Computed values

[r2SCAN with HSE06 band edges] Y2Hf2O5Se2 (I4/mmm), N on Se's site, in the growth that favours it most (remark: further charges may be stable): formation energy with Fermi level in mid gap = 2.47 eV
[r2SCAN+rVV10 with HSE06 band edges] In2AlAs3 (I-4m2), V_As defect, site 2c at 0 0.5 0.25, in the growth that favours it most (remark: further charges may be stable): formation energy with Fermi level in mid gap = 1.93 eV
[r2SCAN with HSE06 band edges] Sr2InTaO6 (C2/m), Ta on In's site, in the growth that favours it most: formation energy with Fermi level in mid gap = -1.34 eV
[r2SCAN with HSE06 band edges] Lu4Zr3O12 (P1), Lu_i defect, in the growth that favours it most (remark: further charges may be stable): formation energy with Fermi level in mid gap = 1.07 eV
[r2SCAN with HSE06 band edges] HgCdO2 (R-3m), O_i defect, in equilibrium with the phases into which the crystal would decompose (remark: further charges may be stable): formation energy with Fermi level in mid gap = 2.44 eV
[r2SCAN+rVV10 with HSE06 band edges] O1-NiO2 (P-3m1), F on O's site, in equilibrium with the phases into which the crystal would decompose: formation energy with Fermi level in mid gap = 0.91 eV
[r2SCAN+rVV10 with HSE06 band edges] MgZnTe2 (I-42d), vanadium-for-Mg substitution, in the growth that favours it most: formation energy with Fermi level in mid gap = 1.10 eV
[r2SCAN with HSE06 band edges] trirutile zinc tantalate, Sm_Zn defect, in the growth that favours it most (remark: further charges may be stable): formation energy with Fermi level in mid gap = 0.65 eV